Calculated properties

compound & system & method & remark & reaction enthalpy at 298 K [eV] \\
\hline
reaction MoO2F2(g) + 1/3 CH3CH(CH3)OH(g) → Mo(s) + CO2(g) + 1/3 H2O(g) + 2 HF(g) & - & ωB97M-V with measured sublimation enthalpies & this method missed its lab check & -0.04 \\
reaction MoH2Cp2(g) + 2 SiH4(g) → MoSi2(s) + CpH(g) + 5/2 C2H2(g) + 9/2 H2(g) & - & CCSD(T) with measured sublimation enthalpies and rev-vdW-DF2's formation energy of the solid & - & 2.50 \\
reaction NiCp2(g) + 5/16 (CH3)3CNH2(g) → Ni(s) + 35/16 CpH(g) + 5/16 HCN(g) & - & ωB97M(2) with measured sublimation enthalpies & the same calculation in ωB97M-V missed its lab check & 1.31 \\
reaction Pt(acac)2(g) + 6 N2H4(g) → Pt(s) + 6 HCN(g) + 4 CO(g) + 7 H2(g) + 6 NH3(g) & acac: acetylacetonate & ωB97M(2) with measured sublimation enthalpies & the same calculation in ωB97M-V missed its lab check & 1.54 \\
reaction Cu(hfac)(vtms)(g) + 18/5 H2O(g) → Cu(s) + vtms(g) + 14/5 CO2(g) + 11/10 C2H2(g) + 6 HF(g) & hfac: hexafluoroacetylacetonate, vtms: vinyltrimethylsilane, SiC5H12 & ωB97M-V with measured sublimation enthalpies & this method missed its lab check & 0.39 \\
reaction 2 Ni(PF3)4(g) + 3 AlI3(g) + 9/2 H2(g) → Ni2Al3(s) + 8 PF3(g) + 9 HI(g) & - & ωB97M(2) with measured sublimation enthalpies and rev-vdW-DF2's formation energy of the solid & the same calculation in ωB97M-V missed its lab check & 13.01 \\
the reaction Co(iPr-dad)2(g) + AlH(CH3)2(g) → CoAl(s) + 14/3 CH3CCH(g) + 4 HCN(g) + 49/6 H2(g) & iPr-dad: 1,4-diisopropyl-1,4-diazabutadiene & ωB97M-V with measured sublimation enthalpies and rev-vdW-DF2's formation energy of the solid & this method missed its lab check & 13.98 \\
reaction 5 Ti(CH3)2Cp2(g) + 3/2 Si3H8(g) → Ti5Si3(s) + 10 CpH(g) + 5 C2H4(g) + 3 H2(g) + 3/2 SiH4(g) & - & CCSD(T) with measured sublimation enthalpies and rev-vdW-DF2's formation energy of the solid & - & 7.12 \\